Simulation summary

## dhcp Al (space group P63/mmc), (10-10) surface, 9.9 Å film
DFT-LDA results
vacuum work function: 4.0 eV
measured: Al (Fm-3m): work function 4.1 eV (typical value)

## Sn2CuAu (space group P312, no. 149), (11-20) slab, slab thickness = 11.0 Å
r2SCAN+D3(BJ)-ATM+SOC results
vacuum work function: 4.4 eV

## SnZrSe4, 2D form
GGA-PBEsol results
remark: doubtful
vacuum work function: 5.8 eV

## SnSi2CGe2 (space group Imm2, no. 44), (100) slab, slab thickness = 5.8 Å
GGA-PBE results
vacuum work function: 4.7 eV

## IrRu, (0001) slab, approximately 9 Å in thickness, {0001}-oriented in the parent hexagonal frame, silver in place of the outermost iridium
r²SCAN results
vacuum work function: 4.5 eV

## TiLiO2, (001) slab, ca. 8 Å thick
optB88-vdW results
vacuum work function: 2.7 eV

## B1 indium nitride, (001) slab, slab thickness = 9.3 Å
rev-vdW-DF2 results
remark: doubtful
vacuum work function: 4.5 eV

## Co2Rh (space group Immm, no. 71), (001) slab, slab thickness = 11.5 Å
GGA-PBEsol results
vacuum work function: 4.5 eV

## costibite CoSbS (space group Pmn21), (100) surface, 8.9 Å film
r²SCAN results
vacuum work function: 4.9 eV

## CuZrSi2 (space group P4/nmm, no. 129), (100) slab, slab thickness = 3.7 Å
AM05 results
vacuum work function: 4.4 eV

## Ti2ZrN3 (space group Immm, no. 71), (010) slab, slab thickness = 6.5 Å
GGA-PBEsol results
vacuum work function: 2.7 eV

## marcasite iron ditelluride (space group Pnnm, no. 58), (010) slab, slab thickness = 18.5 Å
GGA-PBEsol results
remark: doubtful
vacuum work function: 4.8 eV